First-principles data

Task: estimate the r2SCAN result for Ca2Au3In (Imm2).
Answer: plasma frequency ωp 4.79 eV, rms electron group velocity at EF 6.43 ×10⁵ m/s, product of resistivity and mean free path 15.5 ×10⁻¹⁶ Ω m², lowest plasma frequency ωp 4.24 eV, plasma frequency along the direction where it is highest 5.54 eV and resistivity × MFP along the best axis 11.0 ×10⁻¹⁶ Ω m²

Task: estimate the r2SCAN+rVV10 shifted to the HSE06 gap result for tetragonal CsLi2SbS4 (I-42m).
Answer: n∞ 2.07, optical permittivity ε_opt 4.30, real part of the complex refractive index at 589 nm 2.16, birefringence Δn at long wavelengths 0.008, birefringence value (Δn) at λ = 589 nm 0.011 and Abbe's number 16